r2SCAN with a full core hole run on amorphous-phase InGaZnO₄, O atom (neighbours Ga at 1.89 Å (which has 4 O), Ga at 1.91 Å (4 O), Zn at 2.08 Å (4 O), Zn at 2.14 Å (4 O); 2.8 Å from the defect) at an O vacancy (charge 0; the missing O was bonded to 2 Ga and 1 Zn; nearest metals Ga at 1.3 Å, Zn at 1.9 Å, Ga at 2.5 Å, Ga at 3.1 Å and Zn at 3.4 Å) (remark: such values missed their lab check; a learned potential made the glass) finished: O K-edge XAS onset shift vs. the same atom in the defect-free structure = 0.03 eV, O K-edge absorption centroid shift relative to the same atom without the defect = -0.19 eV